First-principles data

formula  case  method  distance from the N atom to its nearest neighbour, Zn (charge +1) [Å]  distance from the N atom to its nearest neighbour, Zn (charge 0) [Å]  distance from the N atom to its nearest neighbour, Zn (charge -1) [Å]  distance from the N atom to its nearest neighbour, Zn (charge -3) [Å]
zincblende zinc telluride  nitrogen at an interstitial site (N_i)  HSE06  1.92  1.94  1.88  1.94